Ni on Ni(111) by thermal ALD, Ni(Me-amd)2/NH₃ (doses: 10 Pa for 2 s then 100 Pa for 10 s, with 5 s purges, Me-amd: N,N'-dimethylacetamidinate) was studied in a mean-field microkinetic model on optB88-vdW//rev-vdW-DF2 (worse than guessing on published processes) (remark: this model missed its lab check; the model has no sink for the precursor's carbon, so any that stays limits growth; saturation is unsure, as dense layers rebuild the surface; no growth of Ni, with solid C favoured; that may be false, as this functional puts deposition too far uphill), where its net growth per cycle (GPC) of Ni at 100 °C equals 0.00 atoms/nm² and its net growth per cycle (GPC) of Ni at 200 °C equals 0.00 atoms/nm². Within a mean-field microkinetic model on optB88-vdW//rev-vdW-DF2 (worse than guessing on published processes), thermal ALD of NiSi with a Ni(CO)₄ half-cycle followed by a SiH₂I₂ half-cycle on Ni/Si-terminated NiSi(010), axis setting b < a < c (doses: 10 Pa for 2 s then 100 Pa for 10 s, with 5 s purges) (remark: this model missed its lab check; growth from the precursor alone may be false; the model has no sink for the precursor's carbon, so any that stays limits growth; saturation is unsure, as dense layers rebuild the surface; unlimited, CVD-like growth from an endless supply of gas, off the film's composition, with solid C favoured) is found to have a net growth per cycle (GPC) of Ni at 200 °C of 200 atoms/nm², a net growth per cycle (GPC) of Si at 200 °C of 0.096 atoms/nm², a net growth per cycle (GPC) of Ni at 300 °C of 2500 atoms/nm², a net growth per cycle (GPC) of Si at 300 °C of 6.6 atoms/nm², a net growth per cycle (GPC) of Ni at 400 °C of 20000 atoms/nm² and a net growth per cycle (GPC) of Si at 400 °C of 160 atoms/nm².